compound, system, functional, remark, internuclear distance of the fluorine-carbon bond [Å], bond length between adsorbate F and surface Hf [Å], Δz above the uppermost heavy atom of the adsorbate-free surface [Å]
"fluorinated monoclinic HfO2(001), with 7.6 bridging F per nm²", "F atom (bonded to C, and to Hf of the surface) of intact adsorbed hexafluoroacetylacetone (enol), coverage 0.95 per nm²", r2SCAN+rVV10, "one of several forms of this termination; the surface is metastable, as it has a lower form; at best metastable, as a reacted form is lower", 1.42, 2.41, 1.1